Simulation summary

Formula  System  Theory  Remark  Result
amorphous InGaO_x (In/Ga = 3/1)  In atom (with a share of the trapped electrons; neighbours O at 2.12, 2.13, 2.27, 2.48 and 2.52 Å; nearest metal In at 2.98 Å; 3.8 Å from the defect) at interstitial H (charge -1; as a hydroxyl; nearest metals In at 2.6 Å, In at 2.8 Å, In at 2.8 Å, In at 2.9 Å and Ga at 3.0 Å)  LAK on r2SCAN geometries  such values missed their lab check, which had only other elements; a learned potential made the glass; the structure isn't a minimum in HSE06; it may ionize in a larger cell; metals trap two of the electrons, and in HSE06 such forms are almost never as stable as charge +1; includes a lasting rearrangement of the glass; the sign means little, as η is near 1  ¹¹⁵In nuclear quadrupole coupling constant (C_Q) 233 MHz; EFG tensor asymmetry 0.79
InGaZnO4 (amorphous, quench rate = 3 K/ps)  In atom (bonded to 6 O; 3.56 Å from the defect) at interstitial H (charge -1; as H on metal; nearest metals In at 1.8 Å, Zn at 1.9 Å, Zn at 2.1 Å, Zn at 2.3 Å and In at 3.2 Å)  LAK on r2SCAN geometries  such values missed their lab check, which had only other elements; a learned potential made the glass; usually not the lowest form at this charge; includes a lasting rearrangement of the glass; the sign means little, as η is near 1  ¹¹⁵In nuclear quadrupole coupling constant (C_Q) 141 MHz
amorphous In2O3 (a-In2O3)  In atom (bonded to 5 O at 2.02 to 2.27 Å), defect-free, quenched sample 2  r2SCAN meta-GGA  such values missed their lab check, which had only other elements; a learned potential made the glass  ¹¹⁵In nuclear quadrupole coupling constant (C_Q) 160 MHz; EFG tensor asymmetry 0.19
In-Ga-Zn oxide (amorphous, 2:1:1 metal atomic ratio)  In atom (bonded to 5 O; to 6 O without the defect; 2.14 Å from the defect) at an O vacancy (charge 0; the missing O was bonded to 3 In and 1 Zn; nearest metals Zn at 1.8 Å, In at 1.9 Å, In at 2.1 Å, In at 2.2 Å and In at 3.6 Å)  LAK on r2SCAN geometries  such values missed their lab check, which had only other elements; a learned potential made the glass; includes a lasting rearrangement of the glass; the sign means little, as η is near 1  ¹¹⁵In nuclear quadrupole coupling constant (C_Q) 162 MHz